Computed values

Neutral antisite In on the Sc sublattice (InSc) in InScAlN₃ (P3m1) (24-atom cell, from the pure elements) was studied in PET-OMat-S (machine-learned potential), where its defect formation energy equals 4.8 eV.
vacancy-ordered double perovskite Cs₂PtBr₆ was studied in r2SCAN, where its average volume per atom equals 35 A^3/atom.
LiC(100) surface (Immm) (9.1 Å film) was studied in optB88-vdW, where its IP equals 6.1 eV.
Within HSE06+D3(BJ), Al₂NP(112̄0) surface (P3m1) (6.9 Å film) is found to have an electron affinity of 3.4 eV.
Within PBE, a neutral Pb vacancy in tetragonal PbTiO3 (P4mm) (under +0.5% of biaxial strain in the (001) plane, 30-atom cell) is found to have a mean outward displacement of first-shell atoms from the defect site of 0.101 angstrom and a maximum host-atom displacement of 0.237 angstrom.
A neutral Si-site vacancy (VSi) in Si₂GeO₆ (C2) (36-atom cell) was studied in r2SCAN, where its net spin magnetization integrated over the cell equals 4 Bohr magnetons and its maximum atom-resolved spin moment equals 0.861 Bohr magnetons.
half-Heusler LiZnP(110) surface (18.3 Å film) was studied in r²SCAN+D3(BJ), where its γ_surf equals 0.9 J/m2.
In3AsSb2 (P-3m1) was studied in PBEsol, where its electronic density of states near the Fermi level (within about 0.2 eV) equals 0.547 states/eV per atom.